First-principles data

SrBaNI [P3̄m1] was studied in PBEsol, where its E_f equals -1.2 eV/atom.

CuIn₃Sb₂Te₂ [P4̄m2] ([100] axis strained uniaxially by -3%) was studied in HISS, where its theoretical smallest direct gap equals 0.817 eV, its strain energy per atom equals 6.394 meV per atom and its σ_uniaxial (tensile > 0) equals -2.130 GPa.

Hf₃Sn₂SSe₉ [P3m1] was studied in vdW-DF2, where its E_f equals -0.9 eV/atom.

Within HISS, indium phosphide [P4/nmm] is found to have a theoretical bandgap energy of 0.0 eV. As measured, InP (phase not stated) has a band gap of 1.34 eV (ion-implanted).

Cu3Au-type Ni₃In ([110] axis strained uniaxially by +2%) was studied in MACE-MPA-0 (machine-learned potential) (remark: without LO-TO splitting), where its highest optical phonon frequency at Γ equals 229 cm-1.

Cd₂Mg₂SeTe₃ [P3m1] was studied in r2SCAN, where its me* equals 0.15 mₑ.

NaCaCdInBr₆ [R3] was studied in HSE06, where its theoretical bandgap energy equals 3.2 eV.

Within PBEsol, Ba₂N₂Cl [C2/c] is found to have a transverse acoustic velocity vT in polycrystalline form of 2.076 km/s and an elastic Debye temperature θD of 243.7 K.

Within PBEsol, Ra₂YAsO₆ [Fm3̄m] (remark: without LO-TO splitting) is found to have a highest optical phonon frequency at Γ of 688 cm-1.

Within MGGAC, FrMnCl₃ [P6₃/mmc] (remark: not the ground state) is found to have a maximum local spin moment of 4.577 μB.

Within PBEsol, Y₂Ag₂SeS₃ [Cm] is found to have a relative permittivity εr (electronic contribution, averaged over directions) of 7.615 and a long-wavelength refractive index n∞ averaged over polarisation directions of 2.760.

Cd4Pb2SSe5 [P3m1] was studied in rev-vdW-DF2 (remark: doubtful: it includes the strain energy of another functional's geometry), where its E_f equals -0.5 eV/atom.

SnGe4Se4Te [R3m] was studied in PBEsol (remark: doubtful: the gap is so narrow that the bands may be inverted), where its me* equals 0.12 mₑ.

BaSrMgB2S6 [Cm] (+1% biaxial strain in the (100) plane) was studied in PET-MAD-S 1.6 (machine-learned potential), where its strain energy per atom equals 1.490 meV per atom and its average in-plane stress (tensile positive) equals 1.042 GPa.

SrHOI [P6₃mc] was studied in LDA (remark: doubtful: it includes the strain energy of another functional's geometry), where its E_f equals -2.1 eV/atom.

Within r2SCAN, MgGe₂HgTe₄ [P2/m] is found to have a bulk modulus B of 51 GPa.